With rev-vdW-DF2, we obtain for the loss of one H atom from adsorbed HCOOH to the Ru(0001) surface, leaving COOH* and H*, at a chlorine precoverage of 5.9 atoms per nm² (1.02 nm² surface supercell) a breaking C-H bond distance at the TS of 1.19 Å, an absolute value of the transition-state imaginary frequency, frozen slab of 93 1/cm, a transition-state net Bader charge of the adsorbate of -0.08 e and an E$_{ZPE}$(TS) − E$_{ZPE}$(IS) of -0.06 eV.